Calculated properties

Compound & Symmetry & System & Functional & Remark & Result & experimental value \\
\hline
gas-phase reaction SiH3(NEtMe) → SiH4 + MeN=CHMe & - & - & transition-state theory on PBE0-D3(BJ) & not checked against measurements & log10 k_uni (s⁻¹) in the high-pressure limit at 200 °C -18.9; log10 k_uni (s⁻¹) in the high-pressure limit at 300 °C -13.2; log10 k_uni (s⁻¹) in the high-pressure limit at 400 °C -9.3 & - \\
an isolated pair of neutral Ar and Ni atoms & - & lowest electronic state found, head-on collision, by centre-of-mass energy & scalar-relativistic CCSD(T) & not checked against measurements & turning-point distance for a collision energy of 1 eV 2.022 Å; turning-point distance for a collision energy of 10 eV 1.405 Å; turning-point distance for a collision energy of 30 eV 1.168 Å; turning-point distance for a collision energy of 100 eV 0.900 Å; turning-point distance for a collision energy of 300 eV 0.693 Å; turning-point distance for a collision energy of 1000 eV 0.4946 Å & - \\
bare Co(0001) facet & - & reaction MoO2Cl2 → MoOCl2* + O* (dissociative adsorption), 0.84 nm² simulation cell & RPBE//r2SCAN+rVV10 & not checked against measurements; other bonds change too & product energy referenced to the separated reactants -0.02 eV & - \\
SiMe2(NMe2)2 adsorbed on bare Ru(0001) & - & associative (non-dissociative) adsorption at 0.99 nm⁻² & rev-vdW-DF2 & - & shortest N(adsorbate)-Ru(surface) bond length 2.32 Å & - \\
a-In-Ga-Zn-O (In:Ga:Zn = 1:1:2) containing an H_i defect & - & - & HSE06 (relaxed in HSE06) & a learned potential made the glass; not checked against measurements; the RPA puts such levels lower in energy & site-to-site standard deviation of the charge transition level ε(+1/-1) with the -1 state restricted to the hydride 0.19 eV & - \\
a free-standing (-101) film of 8 cation layers cut from monoclinic (P21/c) ZrO2 & - & with 1 HCl taken up on each face per 35 Å² cell & PBEsol on r2SCAN+rVV10 geometries & not checked against measurements; sensitive to the arrangement of H & magnitude of the vacuum-level offset between the two faces 0.00 eV & - \\
solid In(CH2tBu)(acac)(Me) (CH2tBu has SMILES CC(C)(C)[CH2-]) & - & molecular crystal, space group P21/c, Z = 4 in the primitive cell & r2SCAN-D4//rev-vdW-DF2 & the same calculation in rev-vdW-DF2 missed its lab check on differences between like compounds; melting and decomposition are ignored; this method overstates metal-organics' vapor pressures, on average over tenfold & common logarithm of the equilibrium vapor pressure in Pa at 25 °C 0.5; common logarithm of the equilibrium vapor pressure in Pa at 75 °C 3.0; common logarithm of the equilibrium vapor pressure in Pa at 125 °C 4.8; T_sub(P_vap = 1 Torr) 329 K & - \\
amorphous multicomponent oxide with In, Ga and Zn cations in a mole ratio of 5:1:3 & - & Zn atom (with a share of the trapped electrons; neighbours O at 1.98, 2.06, 2.09 and 2.22 Å; nearest metal In at 2.55 Å; 2.3 Å from the defect) at an O vacancy holding one H (charge -1; as H on metal; the missing O was bonded to 2 In, 1 Ga and 1 Zn; nearest metals Ga at 2.0 Å, In at 2.2 Å, In at 2.2 Å, Zn at 2.3 Å and In at 3.4 Å) & LAK ΔSCF on r2SCAN geometries & not checked against measurements; a learned potential made the glass; it may ionize in a larger cell; metals trap two of the electrons, and in HSE06 such forms are almost never as stable as charge +1; without the cell's charged background, about 0.2 eV higher per unit of positive charge & Zn 2p core-level shift (CLS) from the mean Zn binding energy in the pristine film -0.44 eV & - \\
amorphous InGaZnO4 with 6.9 OH groups/nm² & - & surface Ga atom (bonded to 4 O, and to O of the adsorbate; 2.6 Å below the adsorbate-free surface's top heavy atom) beside intact adsorbed H2O, coverage 0.86 × 10¹⁴ cm⁻² & HSE06 ΔSCF on r2SCAN+rVV10 geometries & its lab check passed, but had no case like this; one small patch, and a learned potential made the glass; the surface is metastable, as it has a lower form; its calibration, in a metal, may not carry over & Ga 2p3/2 binding energy (referenced to the vacuum level of the adsorbate-free surface, calibrated to one measured line) 1122.39 eV & - \\
dinickel silicide(011) & No. 62 & outer planes as cut: Si2/Ni2/Ni2/Ni2 at depths of 0.0/0.2/1.0/1.4 Å, axes: 5.0 × 3.7 × 7.0 Å & optB88-vdW//rev-vdW-DF2 & not checked against measurements & work function Φ 5.00 eV & Ni2Si (Pnma): work function = 4.94 eV \\
Y,Gd-codoped polar orthorhombic (Pca2_1) HfO2 with Y on 6.25% and Gd on 6.25% of the cation sites and compensating vacancies on 3.12% of the O sites & - & zero stress, single Hf28Y2Gd2O62 SQS, single domain, axis 1 ∥ long axis, axis 3 ∥ P (fluorite reference) & HSE06 & not checked against measurements & C44 81 GPa; C55 63 GPa; C66 103 GPa & - \\
HfFCl⁺ + Cl + 2e⁻ channel in electron ionization of gaseous HfFCl2 & - & - & r2SCAN-D4//ωB97X-D3(BJ) & not checked against measurements & reaction threshold energy from thermochemistry at 0 K 12.81 eV & - \\
diamond cubic silicon & - & B_i center, charge 0, spin 1/2, about Cs symmetry, nucleus: Si with 4 Si at 2.34 to 2.35 Å, 3.48 Å from the atom with the most spin, mean of 2 alike & HSE06 & this charge is never the stable one; the isotropic part lacks core polarization & eigenvalue of A(²⁹Si) closest to zero -23.4 MHz; ²⁹Si principal hyperfine coupling constant (intermediate in magnitude) -24.8 MHz; ²⁹Si principal hyperfine coupling constant of largest magnitude -34.1 MHz & - \\
amorphous Al2O3 with 7.2 OH groups/nm² & - & C atom (bonded to 3 H and C; 0.6 Å above the adsorbate-free surface's top heavy atom) of intact adsorbed acetylacetone (enol), coverage 0.90 × 10¹⁴ cm⁻² & PBEsol ΔSCF on r2SCAN+rVV10 geometries & one small patch, and a learned potential made the glass; the surface is metastable, as it has a lower form & C 1s binding energy (referenced to the vacuum level of the adsorbate-free surface, calibrated to one measured line) 290.29 eV & - \\
GeEt4 adsorbed on bare Cu(111) & - & coverage 0.67 per nm², intact & r2SCAN+rVV10 & - & adsorbate net charge from Bader analysis -0.03 e; adsorption-induced work function change -0.57 eV & - \\
zinc blende GaN doped with 41.7% Lu on the cation sites & - & unstressed, disorder represented by a single Ga28Lu20N48 quasirandom cell & r2SCAN+rVV10 & not checked against measurements & lattice constant a 4.740 Å & - \\
Σ49 (9-14)[11-2] symmetric tilt grain boundary in bcc Ta & - & - & r2SCAN & this method missed its lab check; may include another fault beside the boundary; may depend on the cell's size & EGB 1.377 J/m2; ΔV/A 0.17 Å & - \\
lithium- and zirconium-codoped wurtzite GaN, with 2.08% and 4.17% of cation sites occupied, respectively & - & unstressed, disorder represented by a single Ga45Zr2LiN48 quasirandom cell & r2SCAN & the same calculation in HSE06 missed its lab check & theoretical band gap Eg (counting any defect levels) 1.91 eV & - \\
gas-phase dissociative ionization e⁻ + IrMe(CO)3 → IrMe(CO)2⁺ + CO + 2 e⁻ & - & - & ωB97M-V//ωB97X-D3(BJ) & not checked against measurements; far from the other functionals & reaction threshold energy from thermochemistry at 0 K 9.70 eV & - \\
silicon-doped tetragonal HfO2 (P42/nmc) with 6.25% of cation sites taken by Si and 3.12% of O sites empty without charge compensation & - & unstressed, disorder represented by a single Hf30Si2O62 quasirandom cell & r2SCAN+rVV10 & - & cell volume normalised by the number of cation sites 32.66 Å3 & - \\
polar orthorhombic (Pca21) Hf0.5Zr0.5O2 with Sc on 12.5% of the cation sites and compensating vacancies on 3.12% of the O sites & - & (111) film at +2% biaxial strain, one quasi-random Hf14Zr14Sc4O62 cell, single domain, axis 1 the long one and 3 along the polarization as counted from fluorite & PBEsol & not checked against measurements; the polar phase is strongly distorted & C11 255 GPa; C22 355 GPa; C33 356 GPa; C23 108 GPa; C13 65 GPa; C12 95 GPa & - \\
gas-phase reaction MoCp2Cl2 → MoCpCl2 + Cp & - & - & CCSD(T)//PBE0-D3(BJ) & not checked against measurements & ΔrH(298 K) 288.9 kJ/mol & - \\
molybdenum & No. 229 & mode I cleavage on (100), bulk interplanar distance at the cut d = 1.58 Å & r2SCAN & r2SCAN probably overstates the clean faces' magnetism & normal traction Tn at rigid opening δ = 0.15 Å 21.8 GPa; normal traction Tn at rigid opening δ = 0.3 Å 34.5 GPa; normal traction Tn at rigid opening δ = 0.45 Å 40.6 GPa; normal traction Tn at rigid opening δ = 0.6 Å 43.1 GPa; normal traction Tn at rigid opening δ = 0.68 Å 43.5 GPa; normal traction Tn at rigid opening δ = 0.8 Å 42.7 GPa & - \\
PO adsorbate on Al3Ti(110), Al-terminated & - & - & r2SCAN+rVV10//rev-vdW-DF2 & the same calculation in rev-vdW-DF2 missed its lab check & formation energy referenced to gas-phase H2O, PH3 and H2 -1.00 eV & - \\
titanium disilicide & No. 70 & freestanding NW (wire axis ∥ [010], D = 0.81 nm), a shortest and c longest, Ti10Si20 per period, 30 atoms in total & r2SCAN & partly reconstructed from the ideal cut; magnetic here, unlike the bulk, perhaps spuriously; functionals differ widely on its moments & density of states at the Fermi level 0.298 states/(eV atom) & - \\
3C-SiC & F-43m & Ga on C's site, charge -1, no free-carrier scattering, 1e20 defects/cm³ & r2SCAN + T-matrix and Boltzmann transport & this method missed its lab check on dopants that give free carriers; the defect's scattering is probably a little low & avg. phonon-defect scattering rate (ΔIFC only, f = 2 THz) 0.11 ns⁻¹; avg. phonon-defect scattering rate (ΔIFC only, f = 3 THz) 0.60 ns⁻¹; avg. phonon-defect scattering rate (ΔIFC only, f = 4 THz) 2.3 ns⁻¹; avg. phonon-defect scattering rate (ΔIFC only, f = 6 THz) 22 ns⁻¹; avg. phonon-defect scattering rate (ΔIFC only, f = 8 THz) 170 ns⁻¹; avg. phonon-defect scattering rate (ΔIFC only, f = 12 THz) 100 ns⁻¹ & - \\
the aqueous cleavage of the Si-N bond of Si(OH)3-NH2 (a cluster model of silicon nitride) by F⁻ with NH4⁺ & - & 3 further explicit waters, etchant at 1 mol/L, its parts already together, associative path & PBE0-D3(BJ)/SMD//B3LYP-D4 & this method missed its lab check; the change with temperature is unreliable; ωB97M-V's Si-N barriers are far below those from measured etch rates & log10 of the per-bond transition state theory rate in s⁻¹ at 80 °C with 1 M preformed etchant complex 5.0 & - \\
Lu-substituted wurtzite AlN (8.33% cation-site substitution) & - & (0001) film, equibiaxial strain -2%, one SQS realization (Al44Lu4N48), single polarization domain & LDA & not checked against measurements & C11 388 GPa; C12 169 GPa; C13 128 GPa; C33 371 GPa; C44 96 GPa & - \\
Si vacancy near the HfO2/Si(001) interface & - & site coordinated to 4 Si in the Si layer, 3.1 Å below its upper (001) interface with HfO2 (interface 1) & HSE06 & one site in one model; the carrier is trapped on other atoms nearby & total spin magnetization in charge state +1 1 Bohr magnetons; d_min(Si–Si) across the vacancy, q = +1 2.42 Å; largest atomic Hirshfeld spin population, on Si, charge state +1 0.47 Bohr magnetons & - \\
the aqueous cleavage of the Si-O bond of SiF3-OSiF3 (a cluster model of SiO2) by water & - & 3 further explicit waters, in pure water, associative path & ωB97M-V/SMD//B3LYP-D4 & this method missed its lab check; the change with temperature is unreliable & effective activation Gibbs energy at 80 °C (maximum rise above the lowest preceding minimum, reactants and off-path minima included) 32.1 kJ/mol; log10 of the pseudo-first-order Eyring rate constant per bond in s⁻¹ at 80 °C in pure water 8.1; effective activation Gibbs energy at 160 °C (maximum rise above the lowest preceding minimum, reactants and off-path minima included) 40.6 kJ/mol; log10 of the pseudo-first-order Eyring rate constant per bond in s⁻¹ at 160 °C in pure water 8.1 & - \\
gaseous Os(C7H10)(C6H6) (C7H10 has SMILES CC1=CCCC=C1) & - & from the crystal with space group P212121, 4 formula units per primitive cell, hypothetical packing copied from the Ru analogue & rev-vdW-DF2 & - & electric dipole moment 1.42 D; average length of the Os–C bonds 2.207 Å & - \\
H2O adsorbed on hydroxylated monoclinic HfO2(-111), with 2.3 terminal OH, 2.3 bridging OH and 2.3 H2O per nm² & - & associative (non-dissociative) adsorption at 0.76 nm⁻² & HSE06-D3//r2SCAN+rVV10 & not checked against measurements & adsorption energy, defined as E(adsorbate/surface) − E(surface) − E(free adsorbate) -1.01 eV & - \\